Calculated properties

Compound & Case & Method & Remark & Adsorption energy (negative if bound) [eV] \\
\hline
In(NMe2)3 adsorbed on bare β-Ga2O3(010) & coverage 0.73 per nm², intact & RPBE-D3//r2SCAN+rVV10 & not checked against measurements; counts from the monomer, though the vapour can be largely dimers; the surface is metastable, as it has a lower form & -4.74 \\